At the hybrid DFT (HSE06) level, interstitial F next to interstitial H in bixbyite In2O3 in Ia-3 (charge +1, spin 1/2, about C1 symmetry, nucleus: In with 6 O at 2.10 to 2.22 Å, 2.22 Å from the atom with the most spin) (remark: the defect's images may have set the spin's place; the isotropic part lacks core polarization) shows an isotropic ¹¹⁵In hyperfine coupling a of -228 MHz and an axial ¹¹⁵In hyperfine coupling b (A∥ = a + 2b) of 5.99 MHz.